Simulation summary

LaY3Te4F4 in P2/m, monoclinic by HSE06 hybrid DFT => E_f -2.8 eV atom⁻¹
LaAlTe2 in Pm, monoclinic, -3.6% uniaxial strain along [001], other dimensions held by DFT (PBEsol) (remark: without LO-TO splitting) => maximum zone-center phonon frequency (no LO-TO splitting) 298 cm⁻¹
TaPt in P4/mmm, tetragonal by EAM (force field) (remark: doubtful: it relaxed to a cell whose proportions differ from the given one's by over 8%) => volume 17 A^3/atom
Ag4H3F in I4/mmm, tetragonal by SevenNet-0 (machine-learned potential) (remark: doubtful: it relaxed to a cell whose proportions differ from the given one's by over 8%) => lowest q = 0 optical phonon frequency ν_opt (minus sign if imaginary) -717.4 cm⁻¹